{"formula": "ZrTiCoIr", "sg": "No. 216", "xc": "r2SCAN", "unscreened plasma energy of free electrons [eV]": 3.83, "lowest plasmon [eV]": 14.94, "sunlight absorbed by an opaque piece [%]": 48, "daylight through a 10 nm film [%]": 24, "mean interband ε2 from 800 to 2500 nm": 30}
{"formula": "Ba3InAlSi2", "sg": "No. 44", "xc": "r2SCAN", "unscreened plasma energy of free electrons [eV]": 2.09, "least unscreened plasma energy over polarisations [eV]": 0.63, "lowest plasmon [eV]": 10.48, "sunlight absorbed by an opaque piece [%]": 60, "daylight through a 10 nm film [%]": 32, "width of hyperbolic range [eV]": 0.27}
{"formula": "YSc4Zn5", "sg": "No. 123", "xc": "r2SCAN", "unscreened plasma energy of free electrons [eV]": 4.09, "least unscreened plasma energy over polarisations [eV]": 3.32, "lowest plasmon [eV]": 13.27, "sunlight absorbed by an opaque piece [%]": 48, "daylight through a 10 nm film [%]": 29, "width of hyperbolic range [eV]": 0.00}
{"formula": "Mo2GaB", "sg": "No. 194", "xc": "r2SCAN", "unscreened plasma energy of free electrons [eV]": 4.09, "least unscreened plasma energy over polarisations [eV]": 3.40, "lowest plasmon [eV]": 21.76, "sunlight absorbed by an opaque piece [%]": 50, "daylight through a 10 nm film [%]": 28, "width of hyperbolic range [eV]": 0.01}
{"formula": "Ta2AlB", "sg": "No. 194", "xc": "r2SCAN", "unscreened plasma energy of free electrons [eV]": 4.24, "lowest plasmon [eV]": 20.60, "sunlight absorbed by an opaque piece [%]": 49, "daylight through a 10 nm film [%]": 31, "width of hyperbolic range [eV]": 0.00, "mean interband ε2 from 800 to 2500 nm": 23}
{"formula": "Y4IrZn3", "sg": "No. 123", "xc": "r2SCAN", "unscreened plasma energy of free electrons [eV]": 4.27, "least unscreened plasma energy over polarisations [eV]": 3.31, "lowest plasmon [eV]": 12.85, "plasmonic quality −ε1/ε2 at 633 nm": 0.22, "sunlight absorbed by an opaque piece [%]": 45, "daylight through a 10 nm film [%]": 34}
{"formula": "AlTi4N3", "sg": "P63/mmc", "xc": "r2SCAN", "unscreened plasma energy of free electrons [eV]": 1.68, "lowest plasmon [eV]": 13.58, "plasmonic quality −ε1/ε2 at 633 nm": 0.35, "sunlight absorbed by an opaque piece [%]": 39, "daylight through a 10 nm film [%]": 22, "width of hyperbolic range [eV]": 0.00}
{"formula": "BaRh2GeP", "sg": "No. 107", "xc": "r2SCAN", "unscreened plasma energy of free electrons [eV]": 3.59, "least unscreened plasma energy over polarisations [eV]": 2.63, "lowest plasmon [eV]": 15.67, "sunlight absorbed by an opaque piece [%]": 53, "daylight through a 10 nm film [%]": 32, "width of hyperbolic range [eV]": 0.00}